When Ni5V (No. 12) (+0.5% uniaxial strain along [001]) is calculated with MEAM (force field), the lowest optical phonon at the zone centre (negative if imaginary) is 160.4 cm⁻¹.